Compound; Symmetry; Case; Theory; Remark; Result
InGaO3; Cm, monoclinic; -; DFT (PBEsol); -; "density 6.445 g/cm³; mean distance to the nearest neighbour 1.955 Å; lattice constant a 12.19 Å; lattice constant b 3.179 Å; lattice constant c 6.434 Å; β of the conventional cell 106.1 °"
RhPd6Ni2Cu19; P4mm; -; DFT (PBE); -; magnetic moment 0.05 μB/atom
ordered OsGe0.25Si0.75; R3, rhombohedral; -1.5% (11-20) biaxial strain; DFT (PBE); doubtful; electron effective mass 1.20 m_e
Hg2YKCl8; Cm, monoclinic; at the lattice parameters of KYCd2Cl8; DFT (PBEsol); -; "mean distance to the nearest neighbour 2.597 Å; mean distance from the Hg site to its first shell of neighbours 2.652 Å"
ordered Mg2Sn0.5Si0.5O4; F-43m, cubic; -0.8% (001) biaxial strain; DFT (PBEsol); -; electron effective mass 0.33 m_e
ordered InP0.25As0.5Sb0.25; Amm2, orthorhombic; -; PET-OMat-S+D3(BJ) (machine-learned potential); -; formation energy -0.11 eV/atom
WSiC2; Pm, monoclinic; -; PET-MAD-S 1.6 (machine-learned potential); without LO-TO splitting; highest zone-center phonon 903 cm-1
EuBe2Si2O7; Pmn21; -; PBE+U; -; largest spin moment on one atom 6.740 μB
hafnia; -; 2D sheet, +1.2% in-plane biaxial strain; DFT (PBE); -; lowest optical phonon at the zone centre (negative if imaginary) 249.9 cm⁻¹
GaBP2; P-6m2, hexagonal; -; r2SCAN+rVV10; -; electron effective mass 0.35 m_e
Ni3Cu3Sn2; Pm; at 6 GPa; DFT (PBE); -; "lattice constant a 5.287 Å; lattice constant b 4.270 Å; lattice constant c 5.332 Å; density 9.519 g/cm³; mean distance to the nearest neighbour 2.552 Å; shortest distance from Ni to its first shell of neighbours 2.546 Å"
rock-salt tantalum monocarbide; -; -; SCAN; -; "density of states within about 0.2 eV of the Fermi level 0.301 states/eV per atom; mean Fermi velocity 10.06 10⁵ m/s"
zinc-blende Si0.5Sn0.5; -; -; PET-OMat-S (machine-learned potential); -; "transverse speed of sound in a polycrystal 2.896 km/s; elastic Debye temperature 314.1 K"
TaZrYLu; Pmm2, orthorhombic; under 4 GPa pressure; DFT (PBEsol); -; "density of states within about 0.2 eV of the Fermi level 0.909 states/eV per atom; mean Fermi velocity 2.750 10⁵ m/s"
In2GeSiO7; Cm; +1.5% biaxial strain in the (100) plane; HSE06@PBE; -; calculated smallest direct gap 3.824 eV
Ag3Li; I4/mmm, tetragonal; -; WC; -; calculated band gap 0.00 eV